DFT results

cubic In2O3, interstitial O, charge +1, spin 1/2, about C1 symmetry, nucleus: In with 6 O at 2.16 to 2.23 Å, 4.69 Å from the atom with the most spin by r²SCAN on HSE06 geometries → quadrupole coupling eQVzz/h of ¹¹⁵In 140 MHz, net spin on the atom (in its Voronoi cell) 0.000 electrons
InGaZnO4 (space group P2/m, No. 10), complex of a Ga monovacancy and a Sn atom occupying a Ga lattice site, Ga and Zn ordered in rows, charge -1, spin 1/2, about C1 symmetry, nucleus: In with 6 O at 2.09 to 2.25 Å, 4.81 Å from the atom with the most spin by PBEsol on HSE06 geometries (remark: this charge is never the stable one) → quadrupole coupling eQVzz/h of ¹¹⁵In 189 MHz, net spin on the atom (in its Voronoi cell) 0.000 electrons